Crystal & Symmetry & Method & Remark & Energy of formation [eV/atom] \\
\hline
ordered Zr2NTe0.5Se0.5 & No. 187 & DFT-r2SCAN & - & -1.49 \\
NbHfSrBaO6 & No. 216 & OFR2 & doubtful: it includes the strain energy of another functional's geometry & -3.22 \\
In3CdNa2Ba6 & No. 71 & BEEF-vdW & doubtful: it includes the strain energy of another functional's geometry & -0.28 \\
Pt3Pd3GeSi2 & No. 174 & BEEF-vdW & - & -0.61 \\
AlCuRu & No. 107 & DFT-r2SCAN & - & -0.20 \\
RhBaSiO6 & No. 149 & LAK & doubtful: it includes the strain energy of another functional's geometry & -2.00 \\
MgPbSSe & No. 160 & DFT (LDA) & - & -0.95 \\
CuTi3B4 & No. 47 & DFT (LDA) & doubtful: it includes the strain energy of another functional's geometry & -0.86 \\
CuCo4Sc5 & No. 123 & DFT (LDA) & doubtful: it includes the strain energy of another functional's geometry & -0.38 \\
Al7P4Sb2As & P1 & AM05 & doubtful: it includes the strain energy of another functional's geometry & -0.35 \\
Ga7P6As & R3m & PET-MAD-S 1.6 (machine-learned potential) & - & -0.51 \\
K2GeAs2 & No. 72 & PET-MAD-S 1.6 (machine-learned potential) & - & -0.53 \\
Pd2TiLa & No. 123 & r2SCAN+SOC & - & -0.59 \\
RuVNbC & No. 187 & DFT-r2SCAN & - & -0.40 \\
ordered NaCd0.5Zn1.5Al0.5Ga0.5S4 & No. 1 & DFT-PBEsol & - & -0.91 \\
ZnPdPt & No. 107 & PET-OMat-S (machine-learned potential) & - & -0.42 \\
BaCa4O5 & C2/m & r2SCAN+D3(BJ) & doubtful: it includes the strain energy of another functional's geometry & -3.13 \\
CdBa2O3 & No. 71 & SevenNet-0 (machine-learned potential) & - & -2.00 \\
IrLaAs2 & No. 166 & DFT-PBEsol & - & -0.94 \\
AlGa3S2Te4 & P1 & DFT-r2SCAN & - & -0.58 \\
Mo2NbTa4 & No. 65 & RPA@r2SCAN & - & 0.05 \\
CuZrHf & No. 123 & BEEF-vdW & - & -0.15 \\
GaHf3N2 & No. 71 & DFT (LDA) & doubtful: it includes the strain energy of another functional's geometry & -1.30 \\
MgSnO3 & P21/m & r2SCAN+rVV10 & - & -2.19 \\